Computed values

HSE predicts that Pb2Mg2As2O8ClF (No. 5) has a mean F–neighbor distance (2 nearest neighbors) of 1.896 Å and a mean Cl–neighbor distance (2 nearest neighbors) of 2.304 Å.